Calculated properties

SnTa6Sb (Pm-3); r²SCAN (remark: doubtful: it includes the strain energy of another functional's geometry); heat of formation -0.13 eV/atom
Sn3SrBa2O9 (P-3m1); GGA-PBE; heat of formation -2.17 eV/atom
VS2 (P-3m1); DFT-LDA; heat of formation -1.07 eV/atom
Pt2ZrSe3Te3 (Cm); r2SCAN+D3(BJ); heat of formation -0.69 eV/atom
Sb2STe2 (R3m), sheet, 1-layer slab; SevenNet-0+D3(BJ) (machine-learned potential); heat of formation -0.10 eV/atom
W2RbO6 (Fd-3m); GGA-PBE (remark: doubtful: it includes the strain energy of another functional's geometry); heat of formation -2.14 eV/atom
Al3Ga4BN4As4 (P3m1); r2SCAN+rVV10 (remark: doubtful: it includes the strain energy of another functional's geometry); heat of formation -0.34 eV/atom
AlIn5As2Sb4 (Pm); GGA-PBEsol (remark: doubtful: it includes the strain energy of another functional's geometry); heat of formation -0.11 eV/atom
Cu2BaPAs (I4mm); WC (remark: doubtful: it includes the strain energy of another functional's geometry); heat of formation -0.55 eV/atom
Hg3AsSe3SI (P63mc); PET-OMat-S+D3(BJ) (machine-learned potential); heat of formation -0.23 eV/atom
ordered Sr0.5Ca0.5CO3 (R-3); MACE-MPA-0 (machine-learned potential); heat of formation -2.45 eV/atom
InBi2SbTe6 (Cm), sheet, 1-layer slab; PET-OMAD-S+D3(BJ) (machine-learned potential); heat of formation -0.06 eV/atom
gamma-InSe (R3m), sheet, 1-layer slab; r2SCAN+D3(BJ) (remark: doubtful: it includes the strain energy of another functional's geometry); heat of formation -0.61 eV/atom
NbYO4 (P21); GGA-PBEsol; heat of formation -3.17 eV/atom
D019 Ti3Ga (P63/mmc); SevenNet-l3i5 (machine-learned potential); heat of formation -0.36 eV/atom
ordered TaAs0.5P0.5 (Imm2); r²SCAN (remark: doubtful: it includes the strain energy of another functional's geometry); heat of formation -0.82 eV/atom
Ti4CN (I-4m2); DFT-LDA; heat of formation -1.17 eV/atom
V2Mn2O7 (C2/m); WC (remark: doubtful: it includes the strain energy of another functional's geometry); heat of formation -2.29 eV/atom
ZnMg2Si2 (P2/c); PBE+D4 (remark: doubtful: it includes the strain energy of another functional's geometry); heat of formation 0.04 eV/atom
CoMo (P4/mmm); GGA-PBEsol; heat of formation 0.00 eV/atom
ReMoS2Te2 (Imm2); rev-vdW-DF2 (remark: doubtful: it includes the strain energy of another functional's geometry); heat of formation -0.56 eV/atom
ZrSeTe (P-3m1); PET-OMAD-S (machine-learned potential) (remark: doubtful: it includes the strain energy of another functional's geometry); heat of formation -1.12 eV/atom
ZnSiCS (R3m), sheet, 1-layer slab; vdW-DF-C09 (remark: doubtful: it includes the strain energy of another functional's geometry); heat of formation 0.36 eV/atom
C40 NbSi2 (P6422); r²SCAN (remark: doubtful: it includes the strain energy of another functional's geometry); heat of formation -0.53 eV/atom [measured: formation enthalpy = -32.1 kcal/mol (298 K)]
CdS (P63/mmc); GGA-PBE; heat of formation -0.47 eV/atom [measured: CdS (hexagonal, P63mc): formation enthalpy = -0.839 eV/atom]
Cd4HgS5 (R3m); PBEsol+D3(BJ) (remark: doubtful: it includes the strain energy of another functional's geometry); heat of formation -0.61 eV/atom
PtSeTe (P3m1); GGA-PBEsol; heat of formation -0.40 eV/atom
SnGe (R-3m); r²SCAN (remark: doubtful: it includes the strain energy of another functional's geometry); heat of formation 0.14 eV/atom
NbSrO3 (P4/mbm); GGA-PBE (remark: doubtful: it includes the strain energy of another functional's geometry); heat of formation -2.78 eV/atom
TiNbMn3Fe (Cmc21); DFT-LDA; heat of formation -0.30 eV/atom
double perovskite TaLa2LiO6; SevenNet-l3i5 (machine-learned potential); heat of formation -3.14 eV/atom
Nb2Ti3N5 (I4/mmm); GGA-PBEsol; heat of formation -1.66 eV/atom